| compound | symmetry | system | functional | remark | result |
|---|---|---|---|---|---|
| In-Ga-Zn oxide (amorphous, 2:1:2 metal atomic ratio) | - | Ga atom (bonded to 4 O; 3.73 Å from the defect) at an O vacancy holding one H (charge +1; as H on metal; the missing O was bonded to 1 In, 1 Ga and 2 Zn; nearest metals Zn at 2.0 Å, Zn at 2.0 Å, Ga at 2.2 Å, In at 2.9 Å and Zn at 3.1 Å) | LAK on r2SCAN geometries | such values missed their lab check; a learned potential made the glass; includes a lasting rearrangement of the glass | quadrupole coupling C_Q of ⁷¹Ga -21.1 MHz |
| bare Mo(110) surface | - | ordered monolayer of the phosphonic acid C18H39O3P (R-PO(OH)2 → RPO3* + H2, R = octadecyl), grafting density 3.58 molecules/nm², 1 per simulation cell | optB88-vdW on rev-vdW-DF2 geometries | not checked against measurements; noisy by about 0.05 eV | work function of the uncoated surface 4.85 eV |
| bare TiN(100) surface | - | bis(ethylcyclopentadienyl)ruthenium adsorbed on a full inhibitor layer of methanethiol (bound by MeSH → CH3S* + ½ H2; 6.2 per nm²), slab cell with a surface area of 1.78 nm² | optB88-vdW//r2SCAN+rVV10 | not checked against measurements | molecular adsorption energy (negative if bound) -0.91 eV |
| Ti-site co-doped Ruddlesden-Popper Sr$_{4}$Ti$_{3}$O$_{10}$ (1 Al + 1 Nb per 2-formula-unit cell) | - | lowest arrangement found, stress-free, space group Cmmm | DD-PBE0 on r2SCAN+rVV10 geometries | not checked against measurements | calculated band gap 3.65 eV |
| an adlayer of CHC on Si-terminated HfSi(210) (axes b < c < a) | - | 1.07 nm² cell | rev-vdW-DF2 | at best metastable in rev-vdW-DF2; a forced packing, past saturation | work function (9.4 per nm²) 4.00 eV; mean Bader charge per adsorbate (9.4 per nm²) -1.37 e |
| diamond cubic silicon | - | C interstitial complexed with a C interstitial, charge -1, C2h symmetry, local vibrational mode: the 3rd highest of 5 | r2SCAN meta-GGA | - | share of the mode's kinetic energy (on the defect's C with the shorter distance to its nearest Si) 0.71; share of the mode's kinetic energy (on a Si 1.79 Å from the defect's C) 0.18; share of the mode's kinetic energy (on a Si 1.81 Å from the defect's C) 0.09; angle of the motion from a ⟨100⟩ direction (for the defect's C with the shorter distance to its nearest Si) 21 degrees |
| low-density amorphous InGaZnO$_{4}$ (4.75 g/cm³) | - | O atom (bonded to 1 In, 1 Ga and 2 Zn; 2.68 Å from the defect) at interstitial H (charge -1; as a hydroxyl; nearest metals In at 2.5 Å, Zn at 2.5 Å, In at 2.8 Å, Ga at 2.9 Å and In at 3.0 Å) | r2SCAN meta-GGA | such values missed their lab check; a learned potential made the glass; metals trap two of the electrons, and in HSE06 such forms are almost never as stable as charge +1 | quadrupole coupling C_Q of ¹⁷O 3.26 MHz; field-gradient asymmetry η 0.67 |
| gaseous Si(vinyl)Cl2 | - | name: dichloro(vinyl)silicon | CCSD(T)//ωB97X-D3(BJ) | not checked against measurements | vertical ionization energy 8.28 eV; adiabatic ionization energy 7.10 eV; vertical electron affinity 1.44 eV; adiabatic electron affinity 2.33 eV; anion vertical detachment energy 3.19 eV |
| Lu + W system (two neutral atoms in free space) | - | pair energy minus the sum of the isolated-atom energies, lowest state found | scalar-relativistic PBE0 | not checked against measurements; lacks spin-orbit coupling, which matters here | interaction energy (1.8 Å apart) 3.411 eV; interaction energy (2 Å apart) 0.098 eV; interaction energy (2.2 Å apart) -0.981 eV |
| gas-phase ion-pair formation e⁻ + 4-FC6H4NH2 → C6H5FN⁺ (SMILES [NH]c1ccc(F)cc1) + H⁻ + e⁻ | - | parent molecule: 4-fluoroaniline | r2SCAN-D4//ωB97X-D3(BJ) | not checked against measurements | thermochemical threshold energy at 0 K 10.97 eV |
| diffusion of the Si vacancy along the coincidence interface of tetragonal WSi2(110) with N-terminated TiN(111) | - | 4:9 heterointerface supercell, azimuthal angle 0.2°, misfit strain of 1.2% and 0.4% accommodated in TiN | RPBE | the same calculation in r2SCAN missed its lab check; an idealized interface | segregation energy from the same defect in bulk WSi2 (negative if bound) -1.05 eV |
| Ta | Im-3m | Al on Ta's site next to a vacancy of Ta, in the lowest form on its migration path | RPBE | a rival form or path lies close; the same calculation in PBEsol missed its lab check | relaxation volume -10.9 Å³ |